First-principles data

Q: What does SevenNet-0 (machine-learned potential) give for WGeSi (I4mm)?
A: The heat of formation is -0.20 eV/atom.

Task: estimate the PBE+U result for V4CdO8 (C2/m).
Answer: heat of formation -2.27 eV/atom